compound & system & functional & remark & ¹¹⁵In quadrupolar coupling constant C_Q [MHz] & η$_Q$ \\
\hline
amorphous InGaZnO4 of low density (5.53 g/cm³) & In atom (bonded to 5 O; 2.54 Å from the defect) at interstitial H (charge +1; as a hydroxyl; nearest metals In at 2.5 Å, Zn at 2.6 Å, Zn at 2.8 Å, Ga at 2.9 Å and Zn at 3.2 Å) & r2SCAN meta-GGA & such values missed their lab check, which had only other elements; a learned potential made the glass & -182 & 0.77 \\